Calculated properties

DFT (PBEsol) run on w-BN (P6_3mc), (11-20) facet, 10.2 Å film finished: valence band maximum below the vacuum level = 6.8 eV
PBE+D3(BJ) run on ordered Mg0.8Cd0.2O (Immm), (010) facet, 8.7 Å film finished: valence band maximum below the vacuum level = 5.0 eV
DFT (PBEsol) run on CaMgH4 (P21/m), (100) surface, 11.5 Å film finished: valence band maximum below the vacuum level = 5.7 eV
PBEsol+SOC run on Be2PI (R3m), freestanding sheet, 2 layers (remark: doubtful) finished: valence band maximum below the vacuum level = 5.2 eV
DFT (PBE) run on marcasite-type OsP2, (010) facet, 14.7 Å film finished: valence band maximum below the vacuum level = 5.4 eV
r2SCAN meta-GGA run on Al3BiAsSb (P3m1), (11-20) facet, 4.3 Å film finished: valence band maximum below the vacuum level = 5.4 eV
r2SCAN meta-GGA run on ordered Ga0.6Al0.4P (R3m), (11-20) facet, 7.7 Å film finished: valence band maximum below the vacuum level = 5.8 eV
DFT (PBE) run on AlTaO4 (Pbcn), (010) surface, 17.1 Å film finished: valence band maximum below the vacuum level = 7.0 eV
SCAN run on cotunnite-type CaH2 (Pnma), (010) surface, 3.5 Å film finished: valence band maximum below the vacuum level = 5.4 eV
r2SCAN meta-GGA run on ordered Ba0.5Sr0.5F2 (P4/nmm), (100) facet, 8.4 Å film finished: valence band maximum below the vacuum level = 6.8 eV
DFT (PBEsol) run on YSc2N3 (I4/mmm), (110) surface, 6.9 Å film finished: valence band maximum below the vacuum level = 3.2 eV
DFT (PBE) run on ordered TiSe0.5S1.5, freestanding sheet finished: valence band maximum below the vacuum level = 6.3 eV
DFT-LDA run on HfSSe (P-3m1), freestanding sheet, 2 layers (remark: doubtful) finished: valence band maximum below the vacuum level = 5.8 eV
DFT-LDA run on HfPtSSe3 (Cm), freestanding sheet, 4 layers (remark: doubtful) finished: valence band maximum below the vacuum level = 5.4 eV
DFT (PBE) run on AgInTe2 (I-42d), (110) surface, 4.5 Å film finished: valence band maximum below the vacuum level = 5.4 eV
HSE06@PBE run on ordered Hg0.5Zn0.5S (P3m1), (11-20) facet, 3.9 Å film finished: valence band maximum below the vacuum level = 6.8 eV
BLYP run on monoclinic HfO2 (P2_1/c), (001) facet, 10.3 Å film finished: valence band maximum below the vacuum level = 6.9 eV
DFT (PBE) run on CsGaS2-mC16, (001) facet, 5.5 Å film finished: valence band maximum below the vacuum level = 5.0 eV
DFT (PBE) run on CrBr3, sheet finished: valence band maximum below the vacuum level = 6.1 eV
DFT-LDA run on Bi2Te2Se (R3m), freestanding sheet, 2 layers (remark: doubtful) finished: valence band maximum below the vacuum level = 5.8 eV
HSE06@PBE run on ordered SnPtS1.5Se2.5 (Pm), freestanding sheet, 1 layer (remark: doubtful) finished: valence band maximum below the vacuum level = 6.4 eV
DFT (PBE) run on ZnGeN2 (R3m), (11-20) facet, 8.0 Å film finished: valence band maximum below the vacuum level = 5.5 eV
DFT (PBEsol) run on ordered Hg0.25Mg0.75S0.5Te0.5 (P3m1), (11-20) facet, 4.3 Å film finished: valence band maximum below the vacuum level = 5.9 eV
DFT (PBE) run on CdO, (110) surface slab, about 14 Å thick finished: valence band maximum below the vacuum level = 5.7 eV